Simulation summary

Calculations on Ge_Zn in zinc-blende ZnS (space group F-43m, cubic) (charge 0, atom: Zn with 4 S at 2.32 to 2.33 Å, 3.9 Å from the defect) with r²SCAN yield a Bader charge of Zn (ground state) of 0.95 e and a change in the Bader charge of Zn (from the perfect crystal) of 0.00 e.